Simulation summary

| crystal | symmetry | method | lowest optical phonon at the zone centre (negative if imaginary) [cm⁻¹] |
|---|---|---|---|
| Sc2TeS | P63/mmc | MACE-MPA-0 (machine-learned potential) | 78.51 |